Simulation summary

- Ga6Al2P3As5 (space group Pm), neutral Al-on-P antisite (site 1 of 3), 32-atom cell, from the pure elements: PBEsol (remark: doubtful) defect formation energy 2.55 eV
- Cl₆K₂NaSb (space group R3), neutral Cl self-interstitial (Clᵢ), 30-atom cell: r²SCAN+D3(BJ) net μ_spin per cell 1 Bohr magnetons, highest spin magnetic moment among all atomic sites 0.207 Bohr magnetons
- MgCdZnS3 (space group P63mc): r²SCAN+SOC (remark: doubtful: it includes the strain energy of another functional's geometry) formation energy per atom -1.14 eV atom⁻¹
- Hf₂S₆Ti (space group P3̄1m), atomically thin sheet, 2 layers: r²SCAN E_vac − E_VBM 6.51 eV
- Ca₂IrLa(100) surface (space group Pnma), 3.8 Å film: HSE06 density of electronic states g(E) within roughly 0.2 eV on either side of the Fermi level 0.528 states/eV per atom
- CuAg3TiTe4 (space group I222): PET-OMat-S (machine-learned potential) formation energy per atom -0.30 eV atom⁻¹
- AgInSTe (space group Cc): r²SCAN electron band mass 0.09 m0
- Al₄AsPSb₂ (space group Cm): MACE-MPA-0 (machine-learned potential) (remark: without LO-TO splitting) maximum zone-center phonon frequency (no LO-TO splitting) 383 cm-1
- GaNZr₂ (space group R3m): PBEsol (remark: without LO-TO splitting) maximum zone-center phonon frequency (no LO-TO splitting) 530 cm-1
- Hf2Zn3 (space group Cmcm), (001) surface, 4.2 Å film: r²SCAN work function 4.02 eV
- Ba₂O₆PbSc (space group Fm3̄m), neutral Sc-on-Ba antisite defect (ScBa), 30-atom cell, from the pure elements: r²SCAN defect formation energy -1.99 eV
- NbSiY(100) surface (space group P4/nmm), 13.9 Å film: SCAN+rVV10 density of electronic states g(E) within roughly 0.2 eV on either side of the Fermi level 0.956 states/eV per atom